Calculated properties

compound & symmetry & functional & result \\
\hline
monoclinic RhCu$_2$SeS$_2$ & C2/m, No. 12 & DFT-r2SCAN & bare conduction-electron plasma energy E$_p$ 1.78 eV; lowest unscreened intraband plasma energy over electric-field directions 0.83 eV; lowest plasmon energy 19.83 eV; percentage of solar radiation absorbed by an opaque slab 55 %; visible light transmittance of a 10 nm film 34 %; bandwidth of hyperbolic dispersion 0.00 eV \\
Ni2Ge & P63/mmc & DFT-r2SCAN & per-atom electron population of the occupied Ni(3d) states 8.9; band center ε_3d − E$_F$ of occupied Ni states -2.15 eV; per-atom electron population of the occupied Ge(4s) states 1.5; band center ε_4s − E$_F$ of occupied Ge states -10.08 eV; per-atom electron population of the occupied Ge(4p) states 3.1; band center ε_4p − E$_F$ of occupied Ge states -4.81 eV \\
SrCaAuAs & F$\bar{4}$3m & r²SCAN+rVV10 & mean Sr Bader volume 18.3 Å3; mean Ca Bader volume 14.5 Å3; mean Au Bader volume 32.7 Å3; mean As Bader volume 35.2 Å3 \\
As & Im-3m & DFT-r2SCAN & CIE L* 94; a* (CIELAB colour) -1; CIELAB b* 1; CIE 1976 a,b chroma 1 \\